When Nb2CuCS2 (11-20) (space group No. 156) (10.0 Å thick) is calculated with PBEsol, the γ_surf is 1.59 J m⁻².
When Fr2NaInF6 (1 1 0) (space group No. 225) (12.7 Å thick) is calculated with PET-MAD-S 1.6 (machine-learned potential), the γ_surf is 0.37 J m⁻².
We ran r2SCAN+D3(BJ) on Mo3Zn2N (0 0 1) (space group No. 213) (8.4 Å thick) and found that its γ_surf is 2.99 J m⁻².
When SrAg5In (1 0 0) (space group No. 119) (10.8 Å thick) is calculated with PBEsol, the γ_surf is 0.93 J m⁻².
We ran PET-OMat-S (machine-learned potential) on FeCoNi2 (11-20) (space group No. 164) (4.9 Å thick) and found that its γ_surf is 2.42 J m⁻².
We ran r2SCAN+SOC on the (101) surface of MoPt3Cu2 (space group P4/mmm) (8.0 Å film) (remark: doubtful: it includes the strain energy of another functional's geometry) and found that its γ_surf is 2.24 J m⁻².
We ran PET-OMAD-S (machine-learned potential) on AuCuZn2 (1 0 0) (space group No. 59) (11.0 Å thick) and found that its γ_surf is 1.04 J m⁻².
When Mn2Ni4Zn3 (0 0 1) (space group No. 12) (14.7 Å thick) is calculated with PBEsol, the γ_surf is 1.82 J m⁻².
When ZrAlMoN3 (1 1 0) (space group No. 107) (4.3 Å thick) is calculated with LDA, the γ_surf is 1.56 J m⁻².
We ran HSE06 on the (100) surface of SbTeSe (space group C2/m) (18.8 Å film) (remark: doubtful: it includes the strain energy of another functional's geometry) and found that its γ_surf is 0.32 J m⁻².
When the (11-20) surface of Hf4AuGaN2 (space group P-6m2) (4.8 Å film) is calculated with PBEsol, the γ_surf is 2.05 J m⁻².
When the (001) surface of KTcO3 (space group P21/m) (13.0 Å film) is calculated with HISS (remark: doubtful: it includes the strain energy of another functional's geometry), the γ_surf is 0.14 J m⁻².
We ran HSE06 on TiNbMo2N4 (11-20) (space group No. 187) (4.3 Å thick) (remark: doubtful: it includes the strain energy of another functional's geometry) and found that its γ_surf is 2.82 J m⁻².
When the (100) surface of AuAg2In (space group I4/mmm) (4.1 Å film) is calculated with r2SCAN, the γ_surf is 0.84 J m⁻².
When Sc3CuAl2 (1 0 1) (space group No. 123) (9.2 Å thick) is calculated with PBEsol, the γ_surf is 1.66 J m⁻².
We ran r2SCAN+D3(BJ) on LaAgF4 (1 0 1) (space group No. 123) (6.6 Å thick) and found that its γ_surf is 0.53 J m⁻².
We ran HISS on MgZr2Ti (1 1 0) (space group No. 123) (6.4 Å thick) (remark: doubtful: it includes the strain energy of another functional's geometry) and found that its γ_surf is 1.70 J m⁻².
We ran LDA on the (001) surface of Ta2Mo (space group P4/nmm) (9.8 Å film) (remark: doubtful: it includes the strain energy of another functional's geometry) and found that its γ_surf is 3.56 J m⁻².
When copper bismuth oxide (1 0 0) (space group No. 139) (7.8 Å thick) is calculated with r2SCAN, the γ_surf is 0.67 J m⁻².
We ran PBEsol on Hf5C4N (0 1 0) (space group No. 71) (6.9 Å thick) and found that its γ_surf is 1.93 J m⁻².
We ran HSE06 on the (10-10) surface of CoAl6Ge2 (space group P-62m) (5.7 Å film) (remark: doubtful: it includes the strain energy of another functional's geometry) and found that its γ_surf is 0.85 J m⁻².
We ran PET-MAD-S 1.6 (machine-learned potential) on thallium hexafluoroarsenate (11-20) (space group No. 148) (7.6 Å thick) and found that its γ_surf is 0.13 J m⁻².
When LaRhSi2 (0 1 0) (space group No. 11) (8.2 Å thick) is calculated with PBEsol, the γ_surf is 1.40 J m⁻².
We ran PET-MAD-S 1.6 (machine-learned potential) on CsNaPo (1 0 0) (space group No. 129) (8.0 Å thick) and found that its γ_surf is 0.33 J m⁻².
When Mn5Co (10-10) (space group No. 189) (7.4 Å thick) is calculated with MEAM (force field), the γ_surf is 1.63 J m⁻².
We ran LDA on the (010) surface of LiAuP2 (space group C2/m) (14.5 Å film) (remark: doubtful: it includes the strain energy of another functional's geometry) and found that its γ_surf is 1.08 J m⁻².
We ran vdW-DF2 on WRhPt (1 1 0) (space group No. 107) (5.8 Å thick) (remark: doubtful: it includes the strain energy of another functional's geometry) and found that its γ_surf is 1.86 J m⁻².
We ran PET-OMat-S (machine-learned potential) on FeCoNi3 (1 1 0) (space group No. 107) (6.9 Å thick) and found that its γ_surf is 2.46 J m⁻².
When LaPd2Au (0 0 1) (space group No. 51) (6.8 Å thick) is calculated with MACE-MPA-0 (machine-learned potential), the γ_surf is 0.80 J m⁻².
When Ba2PtGa (11-20) (space group No. 160) (6.7 Å thick) is calculated with r2SCAN+D3(BJ)-ATM, the γ_surf is 0.61 J m⁻².
When MoInO4 (0 1 0) (space group No. 65) (13.6 Å thick) is calculated with HISS (remark: doubtful: it includes the strain energy of another functional's geometry), the γ_surf is 1.09 J m⁻².
When LaUAs2 (1 1 0) (space group No. 123) (8.8 Å thick) is calculated with SevenNet-0 (machine-learned potential), the γ_surf is 0.58 J m⁻².